DFT results

According to PBE, FeCo₃B₄ (space group Pm, no. 6) has a V/N of 7.8 Å³/atom. According to r²SCAN+rVV10, RuCoSi (space group Pm) has a DOS within ~0.4 eV of EF of 0.828 states/eV per atom. According to PBEsol, VTaC₂ (space group I4₁/amd, no. 141) (under uniaxial strain of +2% in the [100] direction, other dimensions fixed) has an average nearest-neighbour interatomic distance of 2.118 Å, a shortest Ta nearest-neighbour distance of 2.158 Å and a longest Ta–neighbour distance in the first coordination sphere of 2.202 Å. At the r²SCAN level, ScGaSi₂O₇ (space group C2, no. 5) (remark: without LO-TO splitting) shows a maximum zone-center phonon frequency (no LO-TO splitting) of 1138 1/cm. According to PBE+U, Mg2Gd2AlSi4 (space group Cmce) has a V/N of 19.7 Å³/atom. At the PBEsol+D3 level, Mg₂Zn₃O₅ (space group R3m, no. 160) (remark: without LO-TO splitting) shows a maximum zone-center phonon frequency (no LO-TO splitting) of 651 1/cm. According to PBE, PdAl₂ (space group Fm3̄m, no. 225) has a compression modulus of 110 GPa. According to PBEsol, La2ScAlO6 (space group P4/mmm) has an elastic tensor component C13 of 99.39 GPa, an elastic tensor component C33 of 367.9 GPa and an elastic tensor component C44 of 30.14 GPa.